Ru (202̄3) grain boundary with S at interstitial site 1 / PET-MAD (a learned potential) / segregation energy per defect -1.59 eV / boundary energy 0.678 J/m² / excess volume 0.489 Å
Sb-on-Ge defect in atomic layer 4 (site 3, next to 3 Ge and 1 Si atoms) of the Si₀.₅Ge₀.₅/amorphous Ti₀.₅₀(Si,Ge)0.50 junction, sample 3 / r2SCAN (VASP, relaxed, spin orbit: False) / segregation energy from the bulk -0.598 eV / shift of the electron barrier -0.635 eV / volume added by the dopant 11.7 Å³
oxygen on a monolayer of Rh on Rh on Ru(0001) / the mean of r2SCAN and BEEF-vdW / O adsorption energy at 1/4 ML -2.11 eV / O adsorption energy from 1/4 to 1/2 ML -1.36 eV / O adsorption energy from 1/2 to 1 ML -0.674 eV / change in work function at 1/4 ML 0.43 eV / upright O vibration at 1/4 ML 483 cm⁻¹ / energy of swapping the top two layers under oxygen 0.00 eV/atom
carbon migrating along a path of two O-substituting CH₂ units joined by Si⁴⁺ at the interface between (110) silicon and SiO₂ (model D, around site 25, with Si–O–Si angles of 141° and 127°) / r2SCAN (CP2K, on a learned potential's structure) / energy change in the hop 0.912 eV / migration barrier 4.08 eV
O on Be(0001) / BEEF-vdW (VASP, free layers: 2, k points: 12, layers: 4) / O adsorption energy at 1/4 ML -3.84 eV / O adsorption energy from 1/4 to 1/2 ML -3.54 eV / O adsorption energy from 1/2 to 1 ML -1.18 eV / change in work function at 1/4 ML 0.30 eV / upright O vibration at 1/4 ML 473 cm⁻¹
Sb-on-Si substitution with 2 Ti and 3 Si neighbours in the film of the a-Ti₀.₃₃Si₀.₆₇-on-Si contact (site 1, sample 2) / HSE06+SOC / segregation energy from the bulk -1.21 eV / shift of the electron barrier -0.165 eV
O₂ on Ta(110) with 3/8 ML of preadsorbed O next to the pair / the mean of r2SCAN and BEEF-vdW / O2 dissociation barrier 0.00 eV / O2 dissociative adsorption energy -9.30 eV / work function before O2 arrives 4.73 eV
the insertion of BF into H3Si-NH2 / ωB97M-V (PySCF) / binding energy of the complex 3.34 kJ/mol / insertion barrier 24.24 kJ/mol / reaction energy -257.10 kJ/mol